Calculations on rhombohedral vanadium indium oxide (VIn3O6) (R3, #146) with DFT-r2SCAN yield a magnetic moment of 0.20 μB per atom.
Calculations on the (11-20) facet of rhombohedral Co-Ni-Cu compound CoNi2Cu (R-3m, #166) (6.2 Å film) with DFT-HSE06 (remark: doubtful: the run may have ended in a false, metastable or unconverged electronic or spin state) yield a magnetic moment of 0.94 μB per atom.
With DFT-r2SCAN, we obtain for monoclinic Nb2 O2 S6 Ti1 V1 (C2/m, #12) a magnetic moment of 0.19 μB per atom.
With DFT-PBEsol, we obtain for the (11-20) facet of trigonal C1 Mn6 N2 (P-31m, #162) (4.7 Å film) a magnetic moment of 1.28 μB per atom.